1. FeInO3 in C2/m, monoclinic: HSE calculated direct band gap 3.98 eV
2. MgIr2Si4O12 in P-1, triclinic: HSE calculated direct band gap 3.77 eV